Simulation summary

Crystal  Symmetry  Case  Theory  Remark  Defect formation enthalpy ΔHf [eV]
O3SZn4  P-43m, #215  neutral V_O defect, 32-atom simulation cell, with respect to the elemental phases  SevenNet-0 (machine-learned potential)  -  3.8
TaMoCo4  F-43m  neutral Co vacancy, 24-atom cell, from the pure elements  PET-OMat-S (machine-learned potential)  -  1.6
Mo3N4W  P-6m2, #187  neutral N_i defect, 32-atom simulation cell, with respect to the elemental phases  LDA  -  2.7
BN2Na3  P2_1/c, #14  neutral N_i defect, 24-atom simulation cell, with respect to the elemental phases  MACE-MPA-0+D3(BJ) (machine-learned potential)  -  2.0
Al3GaN3P  P3m1, #156  neutral V_N defect (next to 1 Al and 3 Ga), 32-atom simulation cell, with respect to the elemental phases  GGA-PBE  -  2.6
NTiZr  Cmmm, #65  neutral V_Ti defect, 24-atom simulation cell, with respect to the elemental phases  PET-MAD-S 1.6 (machine-learned potential)  -  3.1
CdMgO4Zn2  P3m1, #156  neutral Mg_i defect, 32-atom simulation cell, with respect to the elemental phases  MACE-MPA-0 (machine-learned potential)  -  -0.5
NiSeTe  P3m1, #156  neutral Se_Te defect, 27-atom simulation cell, with respect to the elemental phases  GGA-PBEsol  -  0.0
CdNaP  P6_3mc, #186  neutral V_Cd defect, 24-atom simulation cell, with respect to the elemental phases  r²SCAN  -  2.4
AsBC2  Pmm2, #25  neutral H_i defect, referenced to the elemental phases, 32 atoms per supercell, biaxial ε∥ = +1% in (100)  PET-MAD-S 1.6 (machine-learned potential)  -  0.3
Pb4S2SeTe  P2/m  neutral Pb vacancy (next to 3 S, 1 Se and 2 Te), 32-atom cell, from the pure elements  GGA-PBE  doubtful  2.1
AlAsBiIn  Pm, #6  neutral Bi_In defect (site 1 of 2), 32-atom simulation cell, with respect to the elemental phases  r²SCAN  -  1.1
HfZr3O8  Pmm2  neutral O vacancy (site 5 of 6), 24-atom cell, from the pure elements  SevenNet-0 (machine-learned potential)  -  6.3
alumotantite (aluminium tantalate)  -  neutral V_Al defect, 48-atom simulation cell, with respect to the elemental phases  revPBE  doubtful: it includes the strain energy of another functional's geometry  11.4
ZrAl3-type Pd3Tl  I4/mmm  neutral H interstitial, 32-atom cell, Pd-rich  GGA-PBE  doubtful: it includes the strain energy of another functional's geometry  -0.3
AsIn5P2Sb2  Cm, #8  neutral V_In defect (next to 1 As and 3 Sb), 30-atom simulation cell, with respect to the elemental phases  r²SCAN  doubtful  2.2